The (010) facet of SnPtO$_{4}$ (space group Cmmm) (9.9 Å thick film) was studied in r2SCAN+D3(BJ)-ATM, where its surface energy per unit area equals 1.46 J/m^2.
Within WC, the (100) facet of CaPtAl (space group Pnma) (10.6 Å thick film) is found to have a computed VBM–CBM gap of 0.00 eV.
Within DFT (r2SCAN), the (010) surface of Rb2MgZn2Se4 (space group C2/m) (4.0 Å film) is found to have a conduction band minimum below the vacuum level of 2.34 eV.
Li substituting for Ag in Mg2Au2Ag (space group P4/mbm) (1 in 8) was studied in hybrid DFT (HSE06), where its density of states within about 0.4 eV of the Fermi energy equals 0.271 states/eV per atom.
Zn5HgSe6 (space group P1) was studied in rev-vdW-DF2, where its atomic volume equals 21.8 Å³/atom.
Within hybrid DFT (HSE06), the (110) facet of TiNb$_{2}$Mo$_{3}$ (space group Amm2) (7.8 Å thick film) (remark: doubtful: it includes the strain energy of another functional's geometry) is found to have a surface energy per unit area of 2.92 J/m^2.
Within SevenNet-0+D3(BJ) (machine-learned potential), a two-dimensional structure of SrMgBiI (space group R$\bar{3}$m) (2L) is found to have an energy of cleavage of 0.18 J/m^2.
Within DFT (r2SCAN), a neutral Ba-site vacancy in Ba$_{2}$RhIr$_{3}$Sn$_{4}$ (space group P$\bar{4}$m2) (30-site supercell, all Δμ = 0 relative to the elemental phases) is found to have a defect formation enthalpy ΔH$_{f}$ of 3.58 eV.